Computed values

Q: What does r2SCAN+D3(BJ) give for the P$_\text{Se}$ defect in W$_2$S$_3$Se (P3m1) (sublattice concentration 1/4)?
A: The computed widest gap near the Fermi level is 0.580 eV and the computed gap between filled and empty levels is 0.000 eV.

Q: What does HSE06 give for Ga substituting for Hg in Hg2As3Br (C2/c) (1 in 12)?
A: The computed widest gap near the Fermi level is 1.373 eV and the computed gap between filled and empty levels is 0.000 eV.

Q: What does PBE0 give for Rb$_2$SeF$_4$Br$_2$ (I4/mmm)?
A: The computed widest gap near the Fermi level is 3.514 eV and the computed gap between filled and empty levels is 3.514 eV.

Q: What does r2SCAN give for RbCaH3 (Pm-3m)?
A: The computed widest gap near the Fermi level is 3.770 eV and the computed gap between filled and empty levels is 3.770 eV.

Task: estimate the B1WC result for the Pt$_\text{Ni}$ defect in NiC$_2$O$_4$ (nickelous oxalate) (P2$_1$/c) (sublattice concentration 1/4) (remark: not the ground state).
Answer: computed widest gap near the Fermi level 1.894 eV, computed gap between filled and empty levels 1.894 eV, net spin moment of the cell 6 μB and largest spin moment on one atom 1.715 μB

Measurements on undoped AgGaSe2 (I-42d) find a band gap of 1.8 eV.
Q: What does LMBJ give for the Na$_\text{Ag}$ defect in chalcopyrite silver selenogallate (I$\bar{4}$2d) (sublattice concentration 1/10)?
A: The computed widest gap near the Fermi level is 1.647 eV and the computed gap between filled and empty levels is 1.647 eV.

In experiments on undoped MgSiO3 (enstatite, Pbca), the band gap is 8.8 eV (300 K, normal-incidence specular reflectance).
Task: estimate the r2SCAN result for the Zr$_\text{Mg}$ defect in akimotoite (magnesium metasilicate) (R$\bar{3}$) (sublattice concentration 1/8).
Answer: computed widest gap near the Fermi level 5.596 eV and computed gap between filled and empty levels 0.655 eV

Task: estimate the DD-PBE0 result for NaY$_2$AgSe$_4$ (P2/m).
Answer: computed widest gap near the Fermi level 2.536 eV and computed gap between filled and empty levels 2.536 eV

Experiment gives undoped Ag2SnSe3 (phase not stated) a band gap of 0.84 eV (77 K, photoelectric gap, photoconductivity).
Task: estimate the HSE06 result for the Pb$_\text{Sn}$ defect in Ag$_2$SnSe$_3$ (Cm) (sublattice concentration 1/6).
Answer: computed widest gap near the Fermi level 0.566 eV and computed gap between filled and empty levels 0.566 eV

Q: What does rMS-RPBEl give for the neutral V$_\text{Bi}$ defect in Mg$_2$GaBiO$_6$ (R3) (40 atoms/cell)?
A: The computed widest gap near the Fermi level is 0.643 eV and the computed gap between filled and empty levels is 0.078 eV.

Task: estimate the HSE06 result for Al substituting for N (site 1 of 2) in IrN2 (P21/c) (1 in 24).
Answer: computed widest gap near the Fermi level 0.782 eV and computed gap between filled and empty levels 0.782 eV

In the lab, undoped Cu2ZnGeSe4 (phase not stated) shows a band gap of 1.57 eV (300 K, direct, average or recommended value).
Task: estimate the BEEF-vdW result for the Mg$_\text{Zn}$ defect in stannite CZGeSe (sublattice concentration 1/4).
Answer: computed widest gap near the Fermi level 0.268 eV and computed gap between filled and empty levels 0.000 eV